{"compound": "OH⁻-induced Si–C bond scission in Si(OH)3–CH3 (low-k OSG cluster model) in aqueous solution", "system": "4 further explicit waters, etchant at 1 mol/L, associative path", "method": "ωB97M-V/C-PCM//B3LYP-D4", "remark": "this method missed its lab check", "complexation free energy at 25 °C (reactant complex minus separated reactants) [kJ mol⁻¹]": -11.2, "first transition-state free energy referenced to the reactants at infinite separation (silicon–oxygen bond formation, 25 °C) [kJ mol⁻¹]": 48.5, "ΔG(INT) vs. separated reactants (adduct, 25 °C) [kJ mol⁻¹]": 33.1, "ΔG of TS2 vs. separated reactants (Si–C cleavage + H transfer, 25 °C) [kJ mol⁻¹]": 116.8, "G(product complex) − G(separated reactants) at 25 °C [kJ mol⁻¹]": -99.1}
{"compound": "gaseous SiMe3Br", "system": "name: bromotrimethylsilane", "method": "binary-encounter-Bethe (BEB) theory on G0W0 levels//ωB97X-D3(BJ)", "remark": "not checked against measurements", "kiz (Maxwellian, Te = 2 eV) [m³/s]": 4e-16, "kiz (Maxwellian, Te = 3 eV) [m³/s]": 3.6e-15, "kiz (Maxwellian, Te = 5 eV) [m³/s]": 2.4e-14, "kiz (Maxwellian, Te = 10 eV) [m³/s]": 1.3e-13}
{"compound": "bare tetragonal SrTiO3(001), SrO-ended", "system": "ordered monolayer of the phosphonic acid C12H27O3P (R-PO(OH)2 → RPO3H* + H*, R = dodecyl, H* on a surface anion), 3.3 molecules per nm², 1 per cell", "method": "BEEF-vdW on rev-vdW-DF2 geometries", "remark": "this kind of calculation missed its lab check; such changes were mostly too negative; protons moved, so the layer isn't quite the equation's product; includes a rearrangement of the surface", "Φ_coated − Φ_uncoated (step in E_vac at zero band bending) [eV]": 1.69}
{"compound": "a free-standing (-111) film of 6 cation layers cut from monoclinic (P21/c) ZrO2", "system": "bare, doped with 2 N for O and 1 O vacancy per 44 Å² cell, dopants in the second cation layer", "method": "r²SCAN+rVV10", "remark": "this method missed its lab check; includes a move of the O vacancy to the surface", "energy of segregation from the center of the slab (negative if exothermic) [eV per N]": -0.496}
{"compound": "amorphous oxide with a metal composition of In:Ga:Zn = 3:1:1", "system": "O atom (bonded to 3 In and 1 Ga; 3.29 Å from the defect) at an O vacancy with one H 2.2 Å away (charge -1; as H on metal; the missing O was bonded to 4 In; the metals nearest to the vacant site are In at 1.8 Å, In at 2.0 Å, In at 2.4 Å, In at 2.6 Å and In at 3.7 Å)", "method": "HSE06 on r²SCAN geometries", "remark": "such values missed their lab check; a learned potential made the glass; it may ionize in a larger cell; metals trap two of the electrons, and in HSE06 such forms are almost never as stable as charge +1; the sign means little, as η is near 1", "electric quadrupole coupling constant C_Q of the O-17 nucleus [MHz]": -2.37}
{"compound": "the reaction cyclo[CCH2CH2CHCCHCH2CH]* → cyclo[CCHCH2CHCCHCH2CH]* + H* on Pt(111)", "method": "RPBE//rev-vdW-DF2", "activation energy from the adsorbed reactant [eV]": 0.93}
{"compound": "BN", "space_group": "F-43m", "system": "Zn on B's site, net spin 1 μB at charge 0 and 0 μB at charge -1", "method": "DD-r²SCAN + one-dimensional multiphonon theory with HSE06 coupling", "remark": "from an extrapolated curve; such values missed their lab check badly, and real capture can be far faster", "hole capture cross section by direct multiphonon emission at 300 K for the defect in charge state -1 [cm²]": 4.3e-15}
{"compound": "zinc-blende Si0.5Ge0.5", "space_group": "No. 216", "system": "Ni substitutional on Si (Ni_Si), an ordered alloy, charge -2, spin 1, about C3v symmetry, nucleus: Si with 4 Ge at 2.37 to 2.41 Å, 3.84 Å from the atom with the most spin, mean of 3 alike", "method": "PBEsol on HSE06 geometries", "remark": "not a gapped ground state in this method; the isotropic part lacks core polarization", "²⁹Si a_iso [MHz]": -9.57, "axial spin-dipolar term b of the ²⁹Si A-tensor (A∥ = a_iso + 2b) [MHz]": -1.67}
{"compound": "RuOF4* dissociation to RuF4* + O* on Zn/Ru(0001) with 15.7 Zn atoms/nm²", "system": "1.02 nm² cell", "method": "harmonic transition-state theory on r²SCAN+rVV10//rev-vdW-DF2", "remark": "the same calculation in rev-vdW-DF2 missed its lab check on clean surfaces' barriers; the barrier may be far too high, as the path may not begin at the reactant's lowest pose; may be too fast, as any rise to the separated fragments isn't counted", "reactive sticking coefficient at 300 °C (log10)": 0.0}
{"compound": "AlH(CH3)2 on Al-terminated Al3Ti(110) with a preadsorbed CH3 density of 8.6 × 10¹⁴ cm⁻²", "system": "1.4 nm² cell", "method": "optB88-vdW//rev-vdW-DF2", "remark": "the same calculation in rev-vdW-DF2 missed its lab check on clean surfaces; an adsorbed state may be short-lived; the layer has a lower arrangement that the search missed; the layer is metastable", "adsorbate binding energy (negative = attractive) [eV]": -0.62}
{"compound": "shorted capacitor of tetragonal (P42/nmc) Hf0.5Zr0.5O2 (100) between O-ended IrO2(100) electrodes", "system": "8 cation planes thick, ordered alloy, clamped to the polar phase's lattice, pseudocubic indices, fourfold axis in the plane along the polar phase's long axis, rutile IrO2 strained to fit the film, abrupt single-domain model, at the narrower of its two interfaces", "method": "r²SCAN+rVV10", "remark": "not checked against measurements; an electrode reconstructed; the film reconstructed here", "interlayer spacing between the last cation layer of the film and the first electrode layer [Å]": 1.60, "out-of-plane buckling of the electrode's atomic layer adjacent to the film [Å]": 0.66, "area-normalized Bader charge of the adjacent half-electrode [e/nm²]": -1.33, "average Bader charge of the film's outermost O atoms [e]": -1.13, "signed distance from the film's outermost cation plane to its outermost oxygen atom (outward positive) [Å]": 1.54}
{"compound": "wurtzite AlN", "system": "Si-Li pair (Si_Al–Li_Al), charge -1, atom: Li with 4 N at 2.00 to 2.10 Å, part of the defect", "method": "r²SCAN ΔSCF", "remark": "such values missed their lab check, which had only other elements", "ΔEB(Li 1s) relative to Li_Al (q = -2) [eV]": 0.63, "initial-state Li 1s binding-energy shift with respect to the Li_Al defect with charge -2 [eV]": 0.61, "final-state screening term in ΔEB(Li 1s) relative to Li_Al(q = -2) [eV]": 0.02}